Within HSE06+SOC, BaAgAuSiTe₄ [C2] is found to have a undoped Seebeck coefficient (third, 300 K) of -246 μV/K, a undoped Seebeck coefficient (third, 600 K) of -122 μV/K and a undoped Seebeck coefficient (third, 900 K) of -79 μV/K.
Within HSE06+SOC, SrAg₂GeSeS₃ [P1] is found to have a undoped Seebeck coefficient (best conducting, 600 K) of -299 μV/K, a undoped Seebeck coefficient (best conducting, 900 K) of -182 μV/K, a undoped Seebeck coefficient (second, 600 K) of -128 μV/K, a undoped Seebeck coefficient (second, 900 K) of -51 μV/K, a undoped Seebeck coefficient (third, 600 K) of -403 μV/K and a undoped Seebeck coefficient (third, 900 K) of -293 μV/K.
CaLa₂Te₄ [I4̄2d] was studied in HSE06+SOC, where its undoped Seebeck coefficient (900 K) equals 17 μV/K.
Within r²SCAN+SOC, K₄PdP₂S₈ [P1̄] is found to have a undoped Seebeck coefficient (900 K) of -311 μV/K.
HoRh₃C [Pm3̄m] was studied in r²SCAN+SOC (remark: The undoped crystal's own electrons and holes change the coefficient by 10 μV/K or more up to 10²⁰ per cm³ at 300 K, up to 10²¹ at 600 K and up to 10²¹ at 900 K, and the second set's often at heavier doping and lower temperature too. Those values, of which some even have their sign reversed, hang on the overlap, and on giving electrons and holes the same relaxation time. r2SCAN can close a real gap. In the DFT code and without spin-orbit coupling, HSE06 gives these bands no gap), where its undoped Seebeck coefficient (300 K) equals -10 μV/K, its undoped Seebeck coefficient (600 K) equals -12 μV/K and its undoped Seebeck coefficient (900 K) equals -5 μV/K.
Ag₂HgGeS₄ [I4̄2m] was studied in r²SCAN+SOC (remark: The undoped crystal's own electrons and holes change the coefficient by 10 μV/K or more up to 10¹⁸ per cm³ at 600 K and up to 10¹⁹ at 900 K, and the second set's often at heavier doping and lower temperature too. Those values, of which some even have their sign reversed, hang on the gap, and on giving electrons and holes the same relaxation time. r2SCAN usually makes a gap too narrow. HSE06 gives these bands a gap of 1.22 eV), where its undoped Seebeck coefficient (a, 300 K) equals -703 μV/K, its undoped Seebeck coefficient (a, 600 K) equals -326 μV/K, its undoped Seebeck coefficient (a, 900 K) equals -214 μV/K, its undoped Seebeck coefficient (c, 300 K) equals -626 μV/K, its undoped Seebeck coefficient (c, 600 K) equals -330 μV/K and its undoped Seebeck coefficient (c, 900 K) equals -220 μV/K.
Cs2P3 [Fmmm] was studied in r²SCAN+SOC (remark: The undoped crystal's own electrons and holes change the coefficient by 10 μV/K or more up to 10¹⁸ per cm³ at 900 K, and the second set's often at heavier doping and lower temperature too. Those values hang on the gap, and on giving electrons and holes the same relaxation time. r2SCAN usually makes a gap too narrow. HSE06 gives these bands a gap of 1.37 eV), where its undoped Seebeck coefficient (a, 600 K) equals -139 μV/K, its undoped Seebeck coefficient (a, 900 K) equals -156 μV/K, its undoped Seebeck coefficient (b, 600 K) equals 172 μV/K, its undoped Seebeck coefficient (b, 900 K) equals 102 μV/K, its undoped Seebeck coefficient (c, 600 K) equals -446 μV/K and its undoped Seebeck coefficient (c, 900 K) equals -305 μV/K.
AgPSe [Pnma] was studied in r²SCAN+SOC (remark: The undoped crystal's own electrons and holes change the coefficient by 10 μV/K or more up to 10²⁰ per cm³ at 300 K, up to 10²⁰ at 600 K and up to 10²¹ at 900 K, and the second set's often at heavier doping and lower temperature too. Those values, of which some even have their sign reversed, hang on the overlap, and on giving electrons and holes the same relaxation time. r2SCAN can close a real gap. HSE06 gives these bands a gap of 0.02 eV), where its undoped Seebeck coefficient (300 K) equals -33 μV/K, its undoped Seebeck coefficient (600 K) equals -40 μV/K and its undoped Seebeck coefficient (900 K) equals -38 μV/K.